Computed values

formula	symmetry	theory	lowest Γ-point phonon frequency excluding acoustic modes (imaginary reported as negative) [cm^-1]
CsTlRuF₆	F-43m	SevenNet-l3i5 (machine-learned potential)	-48.12